Simulation summary

formula	symmetry	system	functional	remark	surface energy [J/m²]
LiN₂O₆Rb	#7	(111) face	DFT (r2SCAN)	perhaps lowered by a distortion	0.21
As₂F₄HfNd₂Ni	#156	(101̄3) face, non-spin-polarized	DFT (r2SCAN)	-	1.14
CsHgNdTe₃	#63	(011) face	r2SCAN+rVV10	-	0.38
LuO₄Sb	#13	(111̄) face	DFT (r2SCAN)	-	1.10
CdSe₂TeZn₂	#36	(100) face	r2SCAN+rVV10	-	0.42
As₂Mg₉Sb₄	#12	(111̄) face	r2SCAN+rVV10	-	0.66
F₂I₂Si	#42	(110) face	DFT (r2SCAN)	-	0.03
Al₉Ca₄Mn₃Y₂	#164	(101̄0) face	DFT (r2SCAN)	-	1.21
BeCo₂	#140	(101) face	DFT (r2SCAN)	-	2.60
rhodium(III) sulfide	#148	(011̄5) face	DFT (r2SCAN)	-	0.90
Rh2WO6	P42/mnm	(211) surface	r2SCAN+rVV10	-	1.85
Co₂InSc₂	#127	(001) face	DFT (r2SCAN)	-	1.46
Be₃Co₂Ru	#12	(110) face	DFT (r2SCAN)	-	2.51
AlCrMoRu₄Zn	#123	(312) face	DFT (PBEsol)	-	2.90
aluminum vanadate	#63	(010) face	DFT (r2SCAN)	-	0.70
AsGaPd₂	#31	(100) face	DFT (r2SCAN)	-	1.09
Al₂O₄V	#91	(001) face	r2SCAN+U	may be polar	1.90
Co₃HfMnSc	#160	(112̄0) face	r2SCAN+rVV10	-	2.59
Ca₄Ge₅O₂₄Sr₄Ti₃	#1	(101̄) face	DFT (r2SCAN)	-	1.34
Fe₂InZr₂	#65	(010) face	DFT (r2SCAN)	-	1.52
AuCs₂I	#225	(110) face	DFT (r2SCAN)	-	0.15
Fe₆GaIn₃MnO₁₈Ti	#143	(0001) face	r2SCAN+U	-	1.22
CaCuLi₃Te₃	#160	(0001) face	r2SCAN+rVV10	-	0.33
Ti2Mn3Al	P63/mmc	(10-11) surface, no spin	DFT (PBEsol)	-	2.97